compound; system; theory; remark; Zn 2p3/2 binding energy (referenced to the vacuum level of the adsorbate-free surface, calibrated to one measured line) [eV]
hydroxylated (0001) surface of wurtzite ZnO with 5.6 bridging OH groups per nm²; "surface Zn atom (bonded to 4 O, and to O of the adsorbate; 1.1 Å below the adsorbate-free surface's top heavy atom; one of 2 alike) beside the adsorbed product of the step OH* + MeOH → OMe* + H2O, surface coverage 0.92 nm⁻²"; PBEsol ΔSCF on r2SCAN+rVV10 geometries; "the slab has an unscreened polarization field; the slab's own field lowers the top's lines by roughly 0.2 eV against the substrate's; its calibration, in a metal, may not carry over; the product may have lower forms"; 1024.39